| Crystal | System | Theory | Remark | Result |
|---|---|---|---|---|
| F-terminated Si(100)-(2×1), one F per dimer atom | etch step (*Ge)2(*GeF)SiF + HF(g) → (*Ge)2SiF2 + *GeHF (HF breaking the Si-Ge dimer bond; Ge in place of three of the site's Si neighbours), 1.18 nm² cell | ωB97M-V//r²SCAN+rVV10 | not checked against measurements | reactant adsorption energy before reaction (negative means binding) -0.45 eV; energy change from the separated reactants to the product -1.74 eV |
| α-quartz SiO2(0001) with 9.7 geminal silanols per nm² | etch step (*O)SiF3 + MeOH(g) → *OH + SiF3(OCH3)(g) (MeOH breaking the last Si-O back bond; once the site has reacted with 1 HF), 1.44 nm² cell | rev-vdW-DF2//r²SCAN+rVV10 | not checked against measurements | E_ads of the reactant (negative if bound) -0.58 eV; E(separated products) − E(separated reactants) 0.21 eV; reaction energy from separated reactants to separated products at the most favorable site found -0.05 eV; reaction energy before product desorption (relative to isolated reactants) -0.10 eV |